DFT results

Compound	Space group	System	Method	Remark	Result
rhombohedral Bi2Te2S	R3m	-	r2SCAN+rVV10	-	rms thermal displacement of Bi atoms parallel to c at 298 K 0.134 angstrom; root mean square atomic displacement (Bi, ⊥ c, 298 K) 0.110 angstrom; rms thermal displacement of Te atoms parallel to c at 298 K 0.116 angstrom; root mean square atomic displacement (Te, ⊥ c, 298 K) 0.100 angstrom; rms thermal displacement of S atoms parallel to c at 298 K 0.123 angstrom; root mean square atomic displacement (S, ⊥ c, 298 K) 0.107 angstrom
strontium sulfoapatite (Sr10(PO4)6S)	-	free holes	r2SCAN + spin-orbit coupling	The holes are so heavy that they may hop rather than move in bands, which the calculation assumes	Seebeck coefficient (1e+18 cm⁻³ doping, 600 K) 750 μV/K; Seebeck coefficient (1e+19 cm⁻³ doping, 600 K) 552 μV/K; Seebeck coefficient (1e+20 cm⁻³ doping, 600 K) 352 μV/K; Seebeck coefficient (1e+21 cm⁻³ doping, 600 K) 143 μV/K
BaAu2SiSe3S	P1	-	r2SCAN and r2SCAN+rVV10	-	static k value 12.4
triclinic AuN2Te	P-1	free holes	r2SCAN + spin-orbit coupling	The undoped crystal's own electrons and holes change the coefficient by 10 μV/K or more up to 10¹⁸ per cm³ at 600 K and up to 10¹⁹ at 900 K, and the second set's often at heavier doping and lower temperature too. Those values hang on the gap, and on giving electrons and holes the same relaxation time. r2SCAN usually makes a gap too narrow. HSE06 gives these bands a gap of 1.13 eV	maximum PF/τ at 300 K 6.6 ×10¹⁰ W/(m K² s); maximum PF/τ at 600 K 13 ×10¹⁰ W/(m K² s); maximum PF/τ at 900 K 19 ×10¹⁰ W/(m K² s)